Calculated properties

With r2SCAN ΔSCF on r2SCAN+rVV10 geometries, we obtain for a Zr atom (bonded to 4 Cl, and to Ru of the surface) of intact adsorbed ZrCl4 on bare RuAl(110) (coverage 1.00 per nm²) (remark: not checked against measurements; less sure for a transition metal in a compound) a shift in Zr 3d5/2 core ionisation energy (binding energy plus adsorbate-free surface work function) relative to zirconium attached to 4 Cl in ZrCl₄ gas of -4.40 eV, an initial-state Zr 3d5/2 CLS vs Zr bonded to 4 Cl in ZrCl₄(g), after adding Φ of the adsorbate-free surface of -1.28 eV and a core-hole screening part of ΔE_B(Zr 3d5/2) relative to Zr coordinated by 4 Cl in ZrCl₄(g), with the adsorbate-free work function Φ added of -3.12 eV.
Calculations on a Sn–vacancy defect pair (SnGa–VZn) in monoclinic InGaZnO₄ (IGZO) [P2/m] (Ga and Zn ordered in rows, charge 0, spin 1/2, about C1 symmetry, nucleus: In with 6 O at 2.13 to 2.21 Å, 2.2 Å from the atom with the most spin) with PBEsol on HSE06 geometries (remark: this charge is never the stable one) yield an e²Qq/h of ¹¹⁵In of 146 MHz and a Voronoi spin population of the atom of -0.004 electrons.
With DFT (r2SCAN), we obtain for a Zn atom (bonded to 4 O; 2.83 Å from the defect) at interstitial H (charge -1; as H on metal; nearest metals Ga at 1.6 Å, Zn at 1.8 Å, Zn at 2.8 Å, Ga at 2.9 Å and Ga at 2.9 Å) in gallium zinc oxide (amorphous, 1 Ga per 2 Zn) (remark: such values missed their lab check; a learned potential made the glass; usually not the lowest form at this charge) a C_Q(⁶⁷Zn) of 19.5 MHz and an EFG tensor asymmetry of 0.55.
Calculations on Hf₀.₅Zr₀.₅O₂:Sc,Ta (12.5 and 12.5 cat%, respectively) in the monoclinic P21/c phase (stress-free, one quasi-random Hf12Zr12Sc4Ta4O64 cell) with DFT-PBEsol yield a mean static relative permittivity at constant strain of 20.2, a minimum principal value of the static relative permittivity tensor at fixed strain of 16.4, an ε_2^S (static, ε_1^S ≤ ε_2^S ≤ ε_3^S, principal values) of 21.0 and a largest principal static dielectric constant at fixed strain of 23.1.
With r2SCAN+rVV10, we obtain for the reaction H* + H* → H2(g) (recombinative desorption) at two neighbouring atoms of a step's edge (Ge-H and Ge-H) on Si(001)-(2×1):H with non-rebonded SB steps (4.73 nm² cell) a zero-point vibrational energy correction to the barrier height of -0.06 eV.
With DFT-PBEsol, we obtain for a random distribution of interstitial carbon in cubic RhAl (rhodium aluminide) [Pm3̄m] (6.1 per 100 lattice sites) (remark: a cell changed shape, which a film might not allow) a calculated density of 7.92 g cm⁻³ and a (V − V_perfect)/V_perfect at equal number of lattice sites (uncertainty ≥ 0.5 pp) of 5.1 %.
With ωB97M-V//ωB97X-D3(BJ), we obtain for dissociative electron attachment to gas-phase ReO₂Cl yielding ReO₂⁻ + Cl (remark: not checked against measurements) a thermodynamic threshold energy at 0 K of 2.17 eV.
Calculations on gas-phase WCl⁺ production via e⁻ + WCl(OH) → WCl⁺ + OH + 2e⁻ with CCSD(T)//ωB97X-D3(BJ) (remark: not checked against measurements; a ground state's spin is unsure) yield a thermodynamic threshold energy at 0 K of 13.02 eV.
With ωB97M-V/C-PCM//B3LYP-D4 with no outer waters, we obtain for the aqueous equilibrium [SiF4(OH)]⁻ + HF ⇌ [SiF5(H2O)]⁻ (remark: not checked against measurements, and ωB97M-V/SMD's mean absolute error on binding constants is 8.1 log units) a log K at 25 °C of 3.7.
With RPBE, we obtain for a single Mo adatom on Mo(110) with a 3:1 Mo:Pd mixed surface layer (remark: the same calculation in r2SCAN+rVV10 missed its lab check on metal adatoms; the added element's arrangement is assumed) an E_b of the adatom relative to the free atom (negative = bound) of -4.658 eV.
Calculations on gaseous CrO2Me2 (name: dimethyldioxochromium) with binary-encounter-Bethe (BEB) theory on Hartree-Fock orbitals with an ωB97M-V threshold (remark: not checked against measurements; its ionization threshold is unsure; Hartree-Fock's electronic state may differ from DFT's) yield a total ionization cross section at an incident electron energy of 100 eV of 11.1 Å², a total ionization cross section at an incident electron energy of 200 eV of 9.43 Å², a total ionization cross section at an incident electron energy of 500 eV of 5.86 Å² and a total ionization cross section at an incident electron energy of 1000 eV of 3.64 Å².
With RPBE//r2SCAN+rVV10, we obtain for the etch step (*O)(*Si)(*SiF)SiF + HF(g) → (*Si)(*SiF)SiF2···*OH (HF adding across the Si-O back bond; O inserted in one of its back bonds) on (100) silicon with a 2×1 dimer reconstruction and every dimer atom singly F-terminated (1.18 nm² cell) (remark: not checked against measurements) an E_ads of the reactant (negative if bound) of -0.01 eV, a reaction energy from separated reactants to product of 0.67 eV and an E(product) − E(separated reactants) at the best site found of 0.50 eV.